DFT results

With PW91, we obtain for orthorhombic TaNbCN (Pmm2, #25) (remark: doubtful: it includes the strain energy of another functional's geometry) a configurational energy relative to the ordered Cm structure containing 75% unlike pairs of -0.807 meV per atom.